Simulation summary

Task: estimate the SevenNet-l3i5 (machine-learned potential) result for monoclinic Te$_2$SiO$_6$ [#14].
Answer: volume per atom 14.5 Å^3/atom

Q: What does PET-OMAD-S (machine-learned potential) give for hexagonal ordered Mg$_{0.5}$Zn$_{0.5}$O [#187] (-0.8% uniaxial strain along [0001])?
A: The lowest q = 0 optical phonon frequency ν$_{opt}$ (minus sign if imaginary) is 195.1 cm⁻¹.

Q: What does MACE-MPA-0 (machine-learned potential) give for rhombohedral ZrMoSiN [#160]?
A: The second-order elastic constant C$_{44}$ is 45.85 GPa, the ν$_{VRH}$ is 0.334, the polycrystalline P-wave velocity is 4.645 km/s, the transverse sound velocity v$_t$ of the polycrystalline aggregate is 2.322 km/s and the elastic Debye temperature θ$_D$ is 319.1 K.

Task: estimate the MACE-MPA-0 (machine-learned potential) result for orthorhombic IrCoAl$_4$ [#65] (remark: without LO-TO splitting).
Answer: ω$_{max}$(Γ) 384 cm⁻¹

Q: What does GGA-PBE give for rhombohedral MoRh [#166]?
A: The resistivity–mean free path product in the basal plane is 4.494 10⁻¹⁶ Ω m² and the product of resistivity and electron mean free path along the c direction is 7.004 10⁻¹⁶ Ω m².

Q: What does HSE06@PBE give for orthorhombic Bi$_2$Se$_2$ICl [#31]?
A: The theoretical smallest direct gap is 2.362 eV.

Task: estimate the HSE06 result for monoclinic WTa$_5$Cr$_2$N$_8$ [#8] (on the lattice of WMo5Cr2N8) (remark: doubtful: the run may have ended in a false, metastable or unconverged electronic or spin state).
Answer: largest on-site spin moment 0.539 μB

Task: estimate the GGA-PBE result for monoclinic Pt$_3$Ni$_3$Ge$_2$Si [#6].
Answer: density of states within about 0.2 eV of the Fermi energy 0.259 states/eV per atom